SevenNet-l3i5 (machine-learned potential) run on Al4AsN2P (P3m1) finished: volume = 15.5 Å³ per atom
r²SCAN run on Co3Si4 (C2/m) finished: volume = 12.3 Å³ per atom